- Lu4Sb2BiAs in R-3m, 1 + 1 superlattice: SOGGA11 density of states N(E) averaged over approximately EF ± 0.4 eV 0.157 states/eV per atom
- RuO2 in P4_2/mnm, No. 136: SCAN+rVV10 density of states N(E) averaged over approximately EF ± 0.4 eV 0.565 states/eV per atom